orthorhombic Ir$_2$NiGe (iridium nickel germanide) (Fmmm) / r²SCAN / plasma frequency 2.18 eV / rms Fermi velocity 2.03 ×10⁵ m/s / resistivity times mean free path 24.6 ×10⁻¹⁶ Ω m² / lowest plasma frequency 1.71 eV / highest plasma frequency 2.61 eV / resistivity times mean free path along best axis 18.0 ×10⁻¹⁶ Ω m²
tetragonal Sc$_2$Co$_5$NiB$_2$ (scandium cobalt nickel boride) (P4/mbm) / r²SCAN / formation energy -0.3 eV/atom
cubic Mg-Ni-Zn compound MgNi$_2$Zn (Fm-3m) / r²SCAN / interband ε2 (3 eV) 8.1 / interband ε2 (5 eV) 5.5
orthorhombic Na$_5$VO$_4$F$_2$ (Amm2) / r2SCAN shifted to the HSE06 gap / onset of direct absorption at 1 per μm 5.61 eV / calculated onset above band gap 0.00 eV / onset of direct absorption at 10 per μm 5.80 eV / direct absorption at 589 nm 0.00 per μm / efficiency of an ideal solar cell 0.5 μm thick by direct absorption 0.0 %
tetragonal Ca$_8$As$_5$S (I-4) / r2SCAN+rVV10 / mean Bader charge (Ca) 1.40 e / mean Bader charge (As) -1.93 e / mean Bader charge (S) -1.57 e
monoclinic Rb$_3$K$_2$NpO$_6$ (rubidium potassium neptunium oxide) (C2/m) / r²SCAN / field gradient Vzz (K) 3.71 ×10²¹ V/m² / field gradient's asymmetry (K) 0.09 / quadrupole coupling size (K) 5.41 MHz / highest NQR line (K) 2.71 MHz / field gradient Vzz (Np) -4.04 ×10²¹ V/m² / field gradient's asymmetry (Np) 0.50
NdNiB5O10 (P21/c) / r2SCAN+U / elastic constant (C11) 234 GPa / elastic constant (C12) 109 GPa / elastic constant (C13) 136 GPa / elastic constant (C22) 283 GPa / elastic constant (C23) 125 GPa / elastic constant (C33) 279 GPa
hexagonal SrCdOSe (P6$_3$mc) / r2SCAN + spin-orbit coupling / r2SCAN gap with the coupling 1.86 eV